Simulation summary

Within r2SCAN+rVV10, a C dangling bond on a C adatom above a subsurface second-layer C, back-bonded to three Si, near the interface of SiO₂ with the polar (0001) and (000-1) faces of 4H-SiC (0.5 Å into the amorphous SiO2 from interface 1, the Si face, (0001), of 4H-SiC against SiO2, total charge 0, reaction: among the atoms of C• + H2O, a step that breaks Si-C and O-H and forms C-H) (remark: one path at one site in one model; a more direct path may be much lower; not checked against measurements) is found to have an energy at the top of the minimum-energy path relative to the unreacted neutral dangling bond and isolated H₂O of -0.29 eV.

Within HISS, a Si DB with three O nearest neighbours near the Si(001)/SiO₂ interface (model #3) (3.6 Å into the amorphous SiO2 from interface 2, total charge 0, reaction: Si• + H2O → Si-OH + H) (remark: one path at one site in one model; the bonds that change differ from those named; not checked against measurements) is found to have an energy at the top of the minimum-energy path relative to the unreacted neutral dangling bond and isolated H₂O of 0.34 eV.